Simulation summary

compound & symmetry & system & functional & remark & transition level above valence band (+1/-1) [eV] & pressure coefficient of the transition level's height above the valence band (+1/-1) [meV/GPa] & pressure coefficient of the transition level's depth below the conduction band (+1/-1) [meV/GPa] \\
\hline
wurtzite BeO & P6$_3$mc & F-on-O substitution (F$_{O}$), most stable configuration of each charge state & DD-r2SCAN & not checked against measurements & 9.24 & 22 & 29 \\